With DFT (PBE), we obtain for a (100) slab of rutile TiO₂ (P4₂/mnm, tetragonal) (6.9 Å film) an electron affinity of 5.64 eV. Experiment gives TiO2 (rutile, P42/mnm) an electron affinity of 4 eV. With DFT (PBEsol), we obtain for Ni substituting for Si (Ni_Si) (site 8 of 8) in Hf₄ZrTi₂IrSi₈ (Pm, monoclinic) (1 in 16) a density of states within about 0.4 eV of the Fermi energy of 0.434 states/eV per atom. Calculations on As substituting for Si in WGeSi (Cmcm) (1 in 12) with MACE-MPA-0 (machine-learned potential) yield a substitutional energy of 1.05 eV. Calculations on Ga₃As₂Sb (I4̄m2, tetragonal) with DFT (r2SCAN) yield a calculated band gap of 0.43 eV. Calculations on KCoMnAs₂ (I4̄m2, tetragonal) with PET-OMat-S (machine-learned potential) yield a formation energy from the elements of -0.38 eV/atom. With DFT (PBE), we obtain for a (001) slab of rutile WO₂ (P4₂/mnm, tetragonal) (8.0 Å film) (remark: doubtful: it includes the strain energy of another functional's geometry) an E_surf of 1.59 J m⁻². With DFT (LDA), we obtain for the neutral W vacancy (V_W) in WSe₂ (P6₃/mmc, hexagonal) (under -1.2% of biaxial strain in the (0001) plane, 24-atom cell, W-rich) (remark: doubtful: it includes the strain energy of another functional's geometry) a formation energy E_f of 4.95 eV. With DFT (r2SCAN), we obtain for a (112̄0) slab of KYS₂ (R3̄m, rhombohedral) (6.1 Å film) an ionization potential of 4.46 eV.